Computed values

## La2SnI2 [P-3m1, No. 164]
rVV10 results
remark: without LO-TO splitting
highest phonon wavenumber at q = 0 (without LO–TO splitting): 145 cm^-1

## TiCoAl2 [R-3m]
EAM (force field) results
remark: without LO-TO splitting
highest phonon wavenumber at q = 0 (without LO–TO splitting): 302 cm^-1

## Y3CoAl3Sn2 [P-62m, No. 189]
DFT-PBEsol results
remark: without LO-TO splitting
highest phonon wavenumber at q = 0 (without LO–TO splitting): 340 cm^-1

## InGa3N2As2 [R3m, No. 160]
DFT-PBEsol results
remark: without LO-TO splitting
highest phonon wavenumber at q = 0 (without LO–TO splitting): 597 cm^-1

## In2Ga3P2Sb3 [Cm, No. 8]
PET-OMat-S+D3(BJ) (machine-learned potential) results
remark: without LO-TO splitting
highest phonon wavenumber at q = 0 (without LO–TO splitting): 343 cm^-1

## TiCoAl [P-62m]
DFT-PBEsol results
remark: without LO-TO splitting
highest phonon wavenumber at q = 0 (without LO–TO splitting): 389 cm^-1

## La6ZnIn [I4/mmm]
DFT-PBEsol results
remark: without LO-TO splitting
highest phonon wavenumber at q = 0 (without LO–TO splitting): 136 cm^-1

## Ag2CuAl4 [Imm2]
PET-OMat-S (machine-learned potential) results
remark: without LO-TO splitting
highest phonon wavenumber at q = 0 (without LO–TO splitting): 306 cm^-1

## CsLiI2 [P4/nmm, No. 129]
MACE-MPA-0 (machine-learned potential) results
remark: without LO-TO splitting
highest phonon wavenumber at q = 0 (without LO–TO splitting): 300 cm^-1

## Mn2Fe5Co [R3m, No. 160]
DFT-PBEsol results
remark: without LO-TO splitting
highest phonon wavenumber at q = 0 (without LO–TO splitting): 300 cm^-1

## Fe2Zr3Si4 [C2/m, No. 12]
DFT-PBEsol results
remark: without LO-TO splitting
highest phonon wavenumber at q = 0 (without LO–TO splitting): 472 cm^-1

## Pd7In [I4/mmm, No. 139]
DFT-PBEsol results
remark: without LO-TO splitting
highest phonon wavenumber at q = 0 (without LO–TO splitting): 219 cm^-1